Calculated properties

At the PET-MAD-S 1.6 (machine-learned potential) level, a neutral Sb-on-Ge antisite in a sheet of GeSb2Te4 (28-atom cell, from the pure elements) shows a formation energy of 0.0 eV.